{"compound": "Mg2Sb2SeS5", "system": "sheet", "method": "PBE", "remark": "doubtful: the cell and its end members may not have kept one structure", "mixing energy relative to isostructural MgSbSe3 and MgSbS3 sheets [meV/atom]": 0.081}